DFT results

| compound | space group | theory | result |
|---|---|---|---|
| CuGaGeP3 | P21/c | r²SCAN+rVV10 | cell volume per atom 18.9 Å^3/atom |
| Li2Mn2GaTe5 | Cc | DFT-r2SCAN | ρ_calc 4.51 g/cm3; decomposition energy ΔEd (compound minus competing phases) 73 meV/atom; cohesive energy of the solid 3.03 eV/atom; DOS(EF) 0.35 per eV per atom |